| formula | case | functional | remark | E(+1/0) − E_V, with E_V of GaN [eV] |
|---|---|---|---|---|
| N at the O site near the SiO2-on-GaN polar-face interfaces | 2.3 Å into the amorphous SiO2 from interface 1, the Ga face, (0001), of GaN against SiO2, at a site bonded to 2 Si | r²SCAN | one site in one model; one charge is only metastable; the same calculation in HSE06 missed its lab check | -0.21 |